First-principles data

α-quartz SiO2(0001) with a geminal silanol density of 9.7 nm⁻², etch step (*O)2SiF2 + PF3(g) → (*O)SiF3 + *OPF2 (PF3 breaking the Si-O back bond), cell area 1.44 nm² by r²SCAN+rVV10 → Si-F distance at the transition state (a bond that the reaction forms) 1.71 Å, O-P distance at the transition state (a bond that the reaction forms) 2.30 Å, scissile F–P bond length in the transition structure 2.72 angstrom, scissile Si–O bond length in the transition structure 1.74 angstrom